When NaBiZr2O6 [Imm2, no. 44] is calculated with MACE-MPA-0 (machine-learned potential) (remark: without LO-TO splitting), the top optical phonon is 737 cm⁻¹.